| formula | space group | case | theory | remark | result |
|---|---|---|---|---|---|
| gas-phase reaction Fe(cod)(CO)3 → Fe(CO)3 + cod | - | cod: 1,5-cyclooctadiene | a collision-limit estimate on CCSD(T)//PBE0-D3(BJ) | not checked against measurements; a large T1 diagnostic | log10 of the upper limit to the high-pressure-limit rate constant (s⁻¹) at 200 °C -9.0; log10 of the upper limit to the high-pressure-limit rate constant (s⁻¹) at 300 °C -3.7; log10 of the upper limit to the high-pressure-limit rate constant (s⁻¹) at 400 °C 0.0 |
| tetragonal HfSiO<sub>4</sub> | I4<sub>1</sub>/amd, #141 | defect pair of a substitutional F impurity at the O site and an O vacancy, lowest formation energy configuration for each q | HSE06 | not checked against measurements | CTL (+3/+1) referenced to the valence band edge, cell volume changed hydrostatically by -1.5% 3.176 eV; CTL (+3/+1) referenced to the valence band edge, cell volume changed hydrostatically by +1.5% 3.351 eV; ε(+3/+1) − E<sub>VBM</sub> at -2% biaxial (001) strain 3.114 eV; ε(+3/+1) − E<sub>VBM</sub> at +2% biaxial (001) strain 3.389 eV; (+3/+1) charge transition level above the VBM at -1% strain under uniaxial stress along [100], most favorable defect orientation 3.232 eV; (+3/+1) charge transition level above the VBM at +1% strain under uniaxial stress along [100], most favorable defect orientation 3.304 eV |
| gaseous RhBr(CO)⁺ | - | doublet, cation of: bromo(carbonyl)rhodium | ωB97X-D3(BJ) | - | harmonic frequency ω_1 (of 6 modes, lowest first) 88 1/cm; harmonic frequency ω_2 (of 6 modes, lowest first) 314 1/cm; harmonic frequency ω_3 (of 6 modes, lowest first) 369 1/cm; harmonic frequency ω_4 (of 6 modes, lowest first) 400 1/cm; harmonic frequency ω_5 (of 6 modes, lowest first) 446 1/cm; harmonic frequency ω_6 (of 6 modes, lowest first) 2309 1/cm |
| gas-phase reaction W2O2Cl8 → 2 WOCl4 | - | - | PBE0-D3(BJ) | not checked against measurements | dissociation enthalpy ΔH<sub>diss</sub> at 298 K 39.1 kJ/mol; ΔS<sub>rxn</sub> (298 K, 1 bar) 179 J/(mol K) |
| bilayer of α-In2Se3 (fourfold side down) in AbBcA CaAbC stacking | - | stacking order: bottom → top, anions: uppercase | r²SCAN+rVV10 | rough, as the gap is nearly or fully closed; a layer's own planes slip at some shifts, so it may keep its form only by symmetry | interlayer separation measured between the facing planes of atoms 3.138 angstrom; rigid-layer shear mode frequency 11.5 1/cm; interlayer breathing mode of rigid layers 21.9 1/cm |
| clean Si(001)-2×1 with −1.5% in-plane biaxial strain | - | reaction Al (second layer) + Si (top layer) → Al (top layer) + Si (second layer) (direct exchange between the top two layers; the two bonded atoms swap places directly, with no adatom or vacancy to help), cell cross-section 2.29 nm² parallel to the surface | rev-vdW-DF2//r²SCAN+rVV10 | not checked against measurements; the reference surface relaxed to a lower form | reaction energy ΔE -0.39 eV; ΔE to the best-site product found -0.50 eV |
| amorphous In-Zn oxide (In:Zn = 1:1) | - | In atom (bonded to 6 O; 3.67 Å from the defect) at interstitial H (charge -1; as H on metal; nearest metals Zn at 1.7 Å, In at 1.8 Å, Zn at 2.5 Å, In at 2.8 Å and Zn at 3.3 Å) | r2SCAN | not checked against measurements; a learned potential made the glass; usually not the lowest form at this charge; without the cell's charged background, about 0.2 eV higher per unit of positive charge; with the core hole its sign may differ | In 1s binding energy shift in the initial-state approximation, relative to the In mean in the pristine film -0.29 eV; initial-state In 1s core-level binding energy shift relative to the same atom in the defect-free structure -0.02 eV |
| Si:B (Fd-3m, [B] = 9.2×10²⁰ cm⁻³, 1.85% of Si sites) | - | neutral dopants in a periodic supercell, undoped r2SCAN lattice parameters, without SOC | LAK on r²SCAN geometries | not checked against measurements | ΔE<sub>V</sub> on doping (host-core aligned) 0.096 eV; Bloch character retained by the valence band edge 99 %; B character of the VBM 2.6 %; CBM energy of the doped crystal relative to the pristine CBM, after alignment at the host cores 0.082 eV; fraction of spectral weight preserved at the conduction band edge 99 %; fraction of the conduction band edge state on boron 0.6 % |
| gas-phase ion-pair dissociation e⁻ + RuCl2(CO) → RuCl(CO)⁺ + Cl⁻ + e⁻ | - | - | ωB97M-V//ωB97X-D3(BJ) | not checked against measurements | thermochemical onset at 0 K 8.27 eV |
| am-InGaZnO<sub>4</sub> | - | O atom (bonded to 3 Ga; 2.84 Å from the defect) at an O vacancy holding one H (charge -1; as H on metal; the missing O was bonded to 2 Ga and 1 Zn; nearest metals Ga at 1.9 Å, Zn at 2.5 Å, Ga at 2.9 Å, Ga at 3.1 Å and In at 3.6 Å) | r2SCAN | not checked against measurements; a learned potential made the glass; metals trap two of the electrons, and in HSE06 such forms are almost never as stable as charge +1; includes a lasting rearrangement of the glass; without the cell's charged background, about 0.2 eV higher per unit of positive charge; with the core hole its sign may differ | O 1s binding energy shift in the initial-state approximation, relative to the O mean in the pristine film 0.11 eV; initial-state O 1s core-level binding energy shift relative to the same atom in the defect-free structure -0.02 eV |
| amorphous Si3N4 with 4.3 NH2 and 4.3 NH per nm² | - | reaction N-H* + HfCp2Me2 → N-Hf(C5H5)2Me* + CH4 (HfCp2Me2 = bis(cyclopentadienyl)dimethylhafnium) at a full inhibitor layer of butanal (bound by butanal → C4H8O*; 0.9 per nm²), 1.16 nm² cell | r²SCAN+rVV10 | one patch of a glass that a learned potential made; the slab has a lower form | Bader charge of the reacting N atom at the transition state -1.75 e; Bader charge of the reacting H atom at the transition state 0.37 e; Bader charge of the reacting Hf atom at the transition state 2.21 e; Bader charge of the reacting C atom at the transition state -0.41 e |
| amorphous Al<sub>2</sub>O<sub>3</sub> with 7.2 OH per 100 Å² of surface | - | reaction O-H* + Ru(EtCp)2 → O-Ru(EtCp)* + EtCpH (Ru(EtCp)2 = bis(ethylcyclopentadienyl)ruthenium) at a full inhibitor layer of acetic acid (bound by AcOH + OH* → C2H3O2* + H2O; 5.4 per nm²), less one molecule per cell,, cell footprint 1.11 nm² | HSE06-D3(BJ)//r²SCAN+rVV10 | not checked against measurements; from a constrained structure, not a true saddle; one patch of a glass that a learned potential made; the reference layer relaxed to a lower form; the slab has a lower form | E<sub>TS</sub> − E(separated reactants) 1.93 eV; activation barrier from the adsorbed state 2.88 eV; ΔE<sub>TS</sub> = E<sub>TS</sub>(with inhibitor) − E<sub>TS</sub>(without inhibitor), best site on each surface 0.98 eV |
| wurtzite AlN | P63mc | interstitial H, charge 0, spin 1/2, about C3v symmetry, nucleus: Al with 4 N at 1.88 to 1.90 Å, 3.96 Å from the atom with the most spin, mean of 3 alike | DD-PBE0 on HSE06 geometries | this charge is never the stable one | ²⁷Al quadrupolar coupling constant 1.76 MHz; Voronoi spin population of the atom 0.012 electrons |
| diamond cubic Si | Fd-3m | interstitial Sc, charge +2, spin 1/2, about C3v symmetry, nucleus: Si with 4 Si at 2.33 to 2.35 Å, 4.82 Å from the atom with the most spin | DD-PBE0 on HSE06 geometries | the isotropic part lacks core polarization | isotropic hyperfine constant a(²⁹Si) -18.0 MHz; ²⁹Si anisotropic hyperfine parameter b (with A∥ = a + 2b) -0.10 MHz |
| the first intermediate in the aqueous cleavage of the Si-N bond of SiCl(OH)2-NHSiH3 (a cluster model of nitride with leftover Cl) by water (helped by H3PO4) | - | 3 further explicit waters, etchant at 1 mol/L, associative path; at this point: adduct | ωB97M-V/SMD//B3LYP-D4 | - | Si-N WBO (bond to leaving group) 0.71; partial charge on the central Si from IAO population analysis 1.75 e; leaving N atom charge (IAO) -1.16 e |
| vacuum-separated ZrO<sub>2</sub> (-111) slab containing 6 cation layers and constructed from the monoclinic structure (space group P21/c) | - | clean surfaces, 2 La substituting for Zr and 1 O vacancy per 44 Å² cell, dopants in the surface cation layer | LDA on r²SCAN+rVV10 geometries | the same calculation in r2SCAN+rVV10 missed its lab check | energy of segregation from the slab's innermost layers (negative when energetically favourable) -1.367 eV per La |